First-principles data

Formula  Symmetry  Functional  Result
Sc4IrAg3  No. 123  r²SCAN  single-crystal elastic constant C11 115 GPa; single-crystal elastic constant C12 105 GPa; single-crystal elastic constant C13 90.7 GPa; single-crystal elastic constant C33 123 GPa; single-crystal elastic constant C44 55.2 GPa; single-crystal elastic constant C66 43.2 GPa
Bi2MgPdO6  P21/c  r²SCAN  single-crystal elastic constant C11 192 GPa; single-crystal elastic constant C12 70.4 GPa; single-crystal elastic constant C13 46.6 GPa; single-crystal elastic constant C22 160 GPa; single-crystal elastic constant C23 61.6 GPa; single-crystal elastic constant C33 180 GPa
LaSbS2Br2  No. 14  r²SCAN+rVV10  single-crystal elastic constant C46 0.6 GPa
InCr(BF4)F2  No. 1  r²SCAN+U  single-crystal elastic constant C24 0.8 GPa; single-crystal elastic constant C25 -2.8 GPa; single-crystal elastic constant C26 11.2 GPa; single-crystal elastic constant C34 1.2 GPa; single-crystal elastic constant C35 6.4 GPa; single-crystal elastic constant C36 -1.9 GPa
Ba3NbP3O  No. 62  r²SCAN+rVV10  single-crystal elastic constant C44 9.7 GPa; single-crystal elastic constant C55 17.3 GPa; single-crystal elastic constant C66 13.3 GPa
FeRh6Al5  No. 65  r²SCAN  single-crystal elastic constant C11 371 GPa; single-crystal elastic constant C12 124 GPa; single-crystal elastic constant C13 150 GPa; single-crystal elastic constant C22 365 GPa; single-crystal elastic constant C23 153 GPa; single-crystal elastic constant C33 345 GPa
ordered ZnGe0.5Si0.5N2  No. 121  r²SCAN  single-crystal elastic constant C11 297 GPa; single-crystal elastic constant C12 174 GPa; single-crystal elastic constant C13 150 GPa; single-crystal elastic constant C33 311 GPa; single-crystal elastic constant C44 146 GPa; single-crystal elastic constant C66 183 GPa
CaTi(PO4)2  No. 12  r²SCAN  single-crystal elastic constant C46 -16.7 GPa
PtCu  No. 123  r²SCAN  single-crystal elastic constant C11 320 GPa; single-crystal elastic constant C12 164 GPa; single-crystal elastic constant C13 188 GPa; single-crystal elastic constant C33 233 GPa; single-crystal elastic constant C44 92.6 GPa; single-crystal elastic constant C66 52.2 GPa
Zr5CuIn3  No. 189  r²SCAN  single-crystal elastic constant C11 194 GPa; single-crystal elastic constant C12 83.3 GPa; single-crystal elastic constant C13 56.5 GPa; single-crystal elastic constant C33 173 GPa; single-crystal elastic constant C44 40.2 GPa
MnAuSe4  No. 10  r²SCAN  single-crystal elastic constant C11 53.0 GPa; single-crystal elastic constant C12 21.8 GPa; single-crystal elastic constant C13 16.1 GPa; single-crystal elastic constant C22 117 GPa; single-crystal elastic constant C23 26.9 GPa; single-crystal elastic constant C33 50.8 GPa
MgMn2V2O8  No. 38  r²SCAN+U  single-crystal elastic constant C11 166 GPa; single-crystal elastic constant C12 58.2 GPa; single-crystal elastic constant C13 81.2 GPa; single-crystal elastic constant C22 184 GPa; single-crystal elastic constant C23 61.1 GPa; single-crystal elastic constant C33 167 GPa
CaIrPdGe2  No. 119  r²SCAN  single-crystal elastic constant C11 163 GPa; single-crystal elastic constant C12 56.9 GPa; single-crystal elastic constant C13 91.7 GPa; single-crystal elastic constant C33 165 GPa; single-crystal elastic constant C44 53.0 GPa; single-crystal elastic constant C66 19.2 GPa
CuMg7O8  No. 123  r²SCAN  single-crystal elastic constant C11 299 GPa; single-crystal elastic constant C12 99.7 GPa; single-crystal elastic constant C13 110 GPa; single-crystal elastic constant C33 304 GPa; single-crystal elastic constant C44 144 GPa; single-crystal elastic constant C66 143 GPa
TlH2PO4  P21/c  r²SCAN  single-crystal elastic constant C44 8.7 GPa; single-crystal elastic constant C55 8.8 GPa; single-crystal elastic constant C66 14.2 GPa; single-crystal elastic constant C15 -3.1 GPa; single-crystal elastic constant C25 0.2 GPa; single-crystal elastic constant C35 -2.9 GPa
CuIrS4  P21/c  r²SCAN  single-crystal elastic constant C46 -0.7 GPa
CaHf3Zr2N6  No. 12  r²SCAN  single-crystal elastic constant C44 201 GPa; single-crystal elastic constant C55 155 GPa; single-crystal elastic constant C66 155 GPa; single-crystal elastic constant C15 29.9 GPa; single-crystal elastic constant C25 -13.1 GPa; single-crystal elastic constant C35 0.9 GPa
Zr3NiIr2Ga3  No. 189  r²SCAN  single-crystal elastic constant C11 273 GPa; single-crystal elastic constant C12 105 GPa; single-crystal elastic constant C13 149 GPa; single-crystal elastic constant C33 182 GPa; single-crystal elastic constant C44 103 GPa
BaPdCuSi  No. 160  r²SCAN  single-crystal elastic constant C11 134 GPa; single-crystal elastic constant C12 59.2 GPa; single-crystal elastic constant C13 28.6 GPa; single-crystal elastic constant C33 112 GPa; single-crystal elastic constant C44 12.5 GPa; single-crystal elastic constant C14 -2.3 GPa
K2EuWO4(PO4)  No. 73  r²SCAN  single-crystal elastic constant C11 112 GPa; single-crystal elastic constant C12 33.7 GPa; single-crystal elastic constant C13 20.6 GPa; single-crystal elastic constant C22 125 GPa; single-crystal elastic constant C23 26.6 GPa; single-crystal elastic constant C33 88.7 GPa
Sr3GaAlGe2  No. 44  r²SCAN  single-crystal elastic constant C11 115 GPa; single-crystal elastic constant C12 15.9 GPa; single-crystal elastic constant C13 20.1 GPa; single-crystal elastic constant C22 81.2 GPa; single-crystal elastic constant C23 22.8 GPa; single-crystal elastic constant C33 92.5 GPa
PbFCl-type HoSF  -  r²SCAN  single-crystal elastic constant C11 203 GPa; single-crystal elastic constant C12 82.2 GPa; single-crystal elastic constant C13 82.3 GPa; single-crystal elastic constant C33 186 GPa; single-crystal elastic constant C44 63.8 GPa; single-crystal elastic constant C66 86.8 GPa
Ga2AlTe3  No. 12  r²SCAN+rVV10  single-crystal elastic constant C11 27.2 GPa; single-crystal elastic constant C12 16.8 GPa; single-crystal elastic constant C13 11.6 GPa; single-crystal elastic constant C22 76.3 GPa; single-crystal elastic constant C23 9.7 GPa; single-crystal elastic constant C33 58.2 GPa
Fe2TaS3  No. 11  r²SCAN+rVV10  single-crystal elastic constant C11 44.1 GPa; single-crystal elastic constant C12 21.0 GPa; single-crystal elastic constant C13 35.2 GPa; single-crystal elastic constant C22 110 GPa; single-crystal elastic constant C23 39.5 GPa; single-crystal elastic constant C33 109 GPa